Computed values

tetragonal Ca₂MgNP [P4/mmm, #123] | PBEsol | volume 18.3 Å³ per atom